Within hybrid DFT (HSE06), rhombohedral BaBiO3 in R-3, No. 148 is found to have a calculated min. direct gap of 2.096 eV.
A (10-10)-oriented surface of trigonal LiLaAg2P2 in P-3m1, No. 164 (film thickness 14.8 Å) was studied in DFT (r2SCAN), where its EA equals 4.4 eV.
Within MACE-MPA-0 (machine-learned potential), tetragonal KAuSeS in I4/m, No. 87 is found to have an E_form of -0.6 eV per atom.
A (010)-oriented surface of monoclinic InGa4AlSb6 in Cm, No. 8 (film thickness 6.5 Å) was studied in r2SCAN+D4, where its surface energy per unit area equals 0.6 J/m².
Mg4Pt4ZnIn3 in P-43m was studied in PBEsol+SOC (remark: doubtful: it includes the strain energy of another functional's geometry), where its E_form equals -0.5 eV per atom.
orthorhombic SrAu2SnSe4 in I222, No. 23 was studied in DFT (PBEsol), where its lattice parameter a equals 6.799 Å, its b equals 7.897 Å, its cell parameter along the c axis equals 8.058 Å, its ρ_calc equals 7.032 g/cc, its ⟨d_NN⟩ equals 2.564 Å and its average bond length from Se to its 2 closest atoms equals 2.514 Å.
The (001) surface of HfFeGe in P4/nmm (18.7 Å film) was studied in DFT (PBEsol), where its E_vac − E_F equals 3.5 eV.
Within PET-MAD-S 1.6 (machine-learned potential), La substituting for Ba in BaMnAl3 in Pm-3m (1 in 8) is found to have a ΔE_sub of -0.6 eV.
Within MACE-MPA-0 (machine-learned potential), monoclinic Zr3TiMo2N6 in C2/m, No. 12 is found to have a min. optical phonon freq. at Γ (imag. as negative) of 93.48 cm⁻¹.
Within hybrid DFT (HSE06), a neutral Ga-on-Cu antisite (site 1 of 2) in ZrCu6Ga6 in C2/m (26-atom cell) is found to have an average DOS within approximately ±0.4 eV of the Fermi level of 0.187 states/eV per atom.
Within hybrid DFT (HSE06), neutral V(S) in trigonal Zr2S3 in P-31c, No. 163 (40 atoms per supercell) is found to have an average DOS within approximately ±0.4 eV of the Fermi level of 0.353 states/eV per atom.
Within hybrid DFT (HSE06), tetragonal V2NiCu in P4/mmm, No. 123 (remark: doubtful: it includes the strain energy of another functional's geometry) is found to have an E_form of 0.0 eV per atom.
hexagonal ScRuIn in P-62m, No. 189 was studied in DFT (r2SCAN), where its lattice parameter a equals 7.596 Å, its cell parameter along the c axis equals 3.359 Å, its ρ_calc equals 7.742 g/cc, its ⟨d_NN⟩ equals 2.782 Å and its closest atom–atom distance equals 2.714 Å.
Within hybrid DFT (HSE06), neutral Al(Ru) in rhombohedral Hf2RuAl3 in R-3m, No. 166 (24-atom supercell, referenced to the pure elements) (remark: doubtful: it includes the strain energy of another functional's geometry) is found to have a formation enthalpy of 0.8 eV.
Ag(Sn) in orthorhombic KSn2I5 in Fmmm, No. 69 (1-in-8 replacement) was studied in MACE-MPA-0 (machine-learned potential), where its ΔE_sub equals 0.9 eV.
Within DFT (r2SCAN), neutral V(Si) (next to 3 Ge and 1 Si) in monoclinic SnGe8Si3 in Cm, No. 8 (24-atom supercell, referenced to the pure elements) (remark: doubtful: a label or description may not fit the structure that was computed) is found to have a formation enthalpy of 1.8 eV.
Within HSEsol, MnIr3 in P63/mmc (remark: not the ground state) is found to have a V/N of 14 Å³ per atom.
Cd2ZnSSe2 in P3m1 was studied in DFT (r2SCAN), where its lattice parameter a equals 4.157 Å and its cell parameter along the c axis equals 10.25 Å.
Neutral V(Se) (site 2 of 4) in trigonal InBi4Se7 in P-3m1, No. 164 (36 atoms per supercell) was studied in optPBE-vdW, where its average DOS within approximately ±0.4 eV of the Fermi level equals 0.192 states/eV per atom.
Within TASK, the (10-10) surface of SrMgSe2 in R-3m (9.5 Å film) (remark: doubtful: the cells may differ in a second way, such as a distortion that only some of them made, so their differences needn't come from the stated change) is found to have an EA of 1.8 eV.
Within DFT (r2SCAN), neutral V(Al) (site 3 of 3) in tetragonal SrAl12 in I4/mmm, No. 139 (52 atoms per supercell) is found to have an average outward breathing displacement of the defect's nearest neighbours of -0.013 Å and a largest host-atom relaxation distance of 0.113 Å.
Neutral Pd(Au) (site 1 of 2) in rhombohedral La8Ir3PdAu4 in R-3m, No. 166 (32-atom supercell, referenced to the pure elements) was studied in hybrid DFT (HSE06) (remark: doubtful: it includes the strain energy of another functional's geometry), where its formation enthalpy equals -0.2 eV.
Within PET-OMat-S (machine-learned potential), tetragonal MgScHf in P4/nmm, No. 129 is found to have a G_H of 28.72 GPa, a Hill-averaged Young's modulus of 73.92 GPa, a single-crystal elastic constant C11 of 104.5 GPa, a single-crystal elastic constant C12 of 25.66 GPa, a single-crystal elastic constant C13 of 48.74 GPa and a single-crystal elastic constant C33 of 67.51 GPa.
Within HSEsol, a (10-10) slab of Mn2Ge (around 14 angstroms thick, outermost manganese swapped out for nickel) is found to have an average DOS within approximately ±0.2 eV of the Fermi level of 0.323 states/eV per atom, a spin polarisation near the Fermi level of -11.70 % and a maximum atom-resolved spin moment of 3.965 μ_B.